DFT results

r²SCAN+rVV10 predicts that the reaction O-H* + Ru(chd)(CO)3 → O-Ru(CO)3(chd·H)* (Ru(chd)(CO)3 = tricarbonyl(1,3-cyclohexadiene)ruthenium) on non-crystalline TiO2 with 4.1 surface OH groups per square nanometer (1.46 nm² cell) (remark: this method missed its lab check on barriers; one patch of a glass that a learned potential made) has a barrier height measured from the adsorbed state of 0.92 eV and an E_TS − E(separated reactants) of -0.01 eV.